First-principles data

Within DFT (PBEsol), the (001) surface of rock-salt scandium bismuthide (slab thickness = 14.9 Å) is found to have an average nearest-neighbor distance of 2.927 Å, a film thickness t from the outermost nuclear positions of 12.19 Å and a minimum distance between any two atoms of 2.866 Å.